Calculated properties

Q: What does DFT-HSE06 give for substitutional Nb on the Zn site (Nb(Zn)) in B1 ZnO (1 in every 16 substituted) (remark: doubtful: the moment doesn't fit the electron count, so bands are partly filled on this k-mesh)?
A: The calculated largest Eg near the Fermi energy is 2.523 eV, the calculated ε(lowest unoccupied) − ε(highest occupied) is 0.000 eV, the total spin magnetic moment of the cell is 2.75 μ_B and the maximum atom-resolved spin moment is 2.010 μ_B.
Experiment gives undoped ZnO (P63mc) a band gap of 3.2 eV (bulk).

Q: What does N12 give for the In2Zn2O5(11-20) surface [R3m] (6.9 Å thin film) (remark: doubtful: it includes the strain energy of another functional's geometry)?
A: The surface energy γ is 0.82 J/m^2.

Q: What does DFT-r2SCAN give for ordered MgSb0.5As1.5 [Cmc21]?
A: The a is 12.86 Å, the unit-cell parameter b is 7.379 Å, the cell length c is 6.973 Å, the ρ is 3.965 g/cm^3, the mean nearest-neighbour distance is 2.582 Å and the average distance from Sb to its 4 nearest neighbors is 2.599 Å.

Q: What does DFT-r2SCAN give for Ga3Pt4Sr2As [C222]?
A: The DOS within ~0.4 eV of EF is 0.359 states/eV per atom.

Task: estimate the DFT-PBEsol result for substitutional Ba on the K site (Ba(K)) in K3B6O10Cl [R3m] (1 in every 9 substituted).
Answer: total spin magnetic moment of the cell 1 μ_B and maximum atom-resolved spin moment 0.107 μ_B

Task: estimate the SevenNet-0 (machine-learned potential) result for ordered CaMgSi0.25Ge0.75 [I4mm].
Answer: G_Hill 16.97 GPa, VRH Young's modulus 45.53 GPa, ω_max(Γ) of the simulation cell 256.0 cm-1, formation energy referenced to the P4/nmm phases of CaMgGe and CaMgSi 0.070 meV per atom, polycrystalline Poisson's ratio ν (Hill average) 0.342 and polycrystalline longitudinal sound velocity 4.903 km/s

Task: estimate the DFT-PBEsol result for substitutional Mn on the Cu site (Mn(Cu)) (site 1 of 4) in InCu8Mg3 [Cm] (1 in every 24 substituted).
Answer: substitution energy 0.71 eV

Q: What does PET-OMAD-S (machine-learned potential) give for Sc6Se2TeS3 [C2]?
A: The K0 is 90 GPa.

Task: estimate the DFT-HSE06 result for a neutral Sn interstitial (Sn(i)) in ordered Cd2Sn2.5Ge0.5O8 [P-1] (periodic cell with 26 atoms).
Answer: maximum host-atom displacement Δr_max 2.000 Å

Q: What does DD-r2SCANH give for a neutral interstitial H atom (H(i)) in CuAsO4 [I-4] (periodic cell with 24 atoms)?
A: The calculated largest Eg near the Fermi energy is 2.177 eV, the calculated ε(lowest unoccupied) − ε(highest occupied) is 2.177 eV, the total spin magnetic moment of the cell is 1 μ_B and the maximum atom-resolved spin moment is 0.774 μ_B.

Q: What does BLYP give for the Pb3Yb(111) surface [Pm-3m] (11.1 Å thin film) (remark: doubtful: it includes the strain energy of another functional's geometry)?
A: The surface energy γ is 0.18 J/m^2.

Task: estimate the DFT-PBEsol result for the Ag2Au8Cr(001) surface [P-1] (7.6 Å thin film) (remark: not the ground state).
Answer: net spin moment 0.37 μ_B/atom